Task: estimate the r²SCAN+D3(BJ) result for W4Se5S3 [Cm] (+1.5% uniaxial strain along [010], other dimensions held).
Answer: mean distance to the nearest neighbour 2.456 Å, shortest distance from S to its first shell of neighbours 2.397 Å and longest distance from S to its first shell of neighbours 2.418 Å

Task: estimate the GGA-PBEsol result for orthorhombic zinc germanium dinitride (-1% uniaxial strain along [001]).
Answer: theoretical band gap 1.91 eV
Experiment gives unstrained ZnGeN2 (orthorhombic, Pna21) a band gap of 3.3 eV (direct).

Task: estimate the SCAN result for HfFeRhIn [F$\bar{4}$3m] (on the lattice of HfFeRhAl).
Answer: density of states within about 0.2 eV of the Fermi level 0.122 states/eV per atom and largest spin moment on one atom 0.246 μB

Q: What does HSE give for Cs2NaRhF6 [Fm-3m, No. 225]?
A: The volume is 17.0 Å³/atom.

Q: What does MACE-MPA-0 (machine-learned potential) give for CoAu$_{5}$Ga$_{2}$Bi$_{2}$ [P3m1]?
A: The shear modulus (Hill average) is 5.55 GPa, the Young's modulus (Hill average) is 16.19 GPa, the elastic constant C11 is 85.84 GPa, the elastic constant C12 is 73.53 GPa, the elastic constant C13 is 52.45 GPa and the elastic constant C33 is 68.84 GPa.

Q: What does HSE06+D3 give for PbH$_{4}$ [C2/c]?
A: The theoretical band gap is 5.28 eV.

Q: What does SevenNet-l3i5 (machine-learned potential) give for Pt$_{3}$Cu$_{5}$ [Cmmm]?
A: The formation energy is -0.16 eV/atom.

Q: What does r²SCAN give for Ta$_{2}$Ag$_{9}$Ni [P4/mmm]?
A: The volume is 17.0 Å³/atom.

Q: What does mBJ give for barium zinc oxide (BaZnO$_{2}$) [P3$_{1}$21]?
A: The theoretical smallest direct gap is 4.170 eV.

Task: estimate the rSCAN result for rutile NbO2 [P42/mnm].
Answer: density of states within about 0.2 eV of the Fermi level 0.469 states/eV per atom

Q: What does rev-vdW-DF2+SOC give for YCo [P63/mmc]?
A: The magnetic moment is 0.28 μB/atom.
In the lab, YCo (amorphous) shows a saturation moment per atom of 0.3 μB (film, 4.2 K).

Task: estimate the r²SCAN result for Lu$_{2}$Ni$_{4}$InSi$_{3}$ [P$\bar{4}$m2] (on the lattice of La2Ni4InSi3).
Answer: density of states within about 0.2 eV of the Fermi level 0.539 states/eV per atom

Q: What does r²SCAN give for Sr$_{2}$AgAuBi$_{2}$ [P$\bar{4}$m2] (-2% uniaxial strain along [100])?
A: The lattice constant c is 7.186 Å, the density is 8.214 g/cm³, the mean distance to the nearest neighbour is 3.051 Å, the shortest distance from Sr to its first shell of neighbours is 3.063 Å, the longest distance from Sr to its first shell of neighbours is 3.117 Å and the mean transverse strain is 0.701 %.

Task: estimate the optB88-vdW result for TaMoCo3Ni3 [Amm2].
Answer: density of states within about 0.2 eV of the Fermi level 0.650 states/eV per atom

Task: estimate the MACE-MPA-0 (machine-learned potential) result for Ta2MoOs [Fm-3m] (on the lattice of Ta2MoFe).
Answer: shear modulus (Hill average) 166.7 GPa, Young's modulus (Hill average) 443.2 GPa, elastic constant C11 708.2 GPa, elastic constant C12 294.9 GPa, elastic constant C44 144.4 GPa and Poisson's ratio (Hill average) 0.329

Task: estimate the GGA-PBEsol result for In$_{2}$Ga$_{2}$BAs$_{5}$ [C2] (remark: doubtful: it relaxed to a cell whose proportions differ from the given one's by over 8%).
Answer: energy relative to the I-4m2 order -0.827 meV/atom

Task: estimate the GGA-PBEsol result for WCrPd4 [P4/mmm] (remark: not the ground state; doubtful).
Answer: theoretical band gap 0.00 eV

Q: What does GGA-PBEsol give for La$_{3}$RhCd$_{3}$Sn$_{2}$ [P$\bar{6}$2m] (on the lattice of La3RhIn3Sn2)?
A: The density of states within about 0.2 eV of the Fermi level is 0.639 states/eV per atom.

Q: What does optB88-vdW give for BaSbSe2F [P21/c]?
A: The theoretical band gap is 1.26 eV.

Q: What does GGA-PBEsol give for Mn$_{2}$Co$_{3}$Si [P6$_{3}$/mmc] (on the lattice of Ti2Co3Si)?
A: The bulk modulus is 145 GPa.

Task: estimate the GGA-PBEsol result for B2Al3P5 [R3m].
Answer: formation energy -0.24 eV/atom

Task: estimate the GGA-PBEsol result for K$_{2}$CaPbI$_{6}$ [Fm$\bar{3}$m].
Answer: theoretical smallest direct gap 3.053 eV

Task: estimate the GGA-PBEsol result for MnFe3Co3Pt [Pmm2] (+2.4% biaxial strain in the (010) plane).
Answer: magnetic moment 1.96 μB/atom

Q: What does HSE give for MgPbSnS$_{3}$ [P3m1]?
A: The theoretical band gap is 0.56 eV.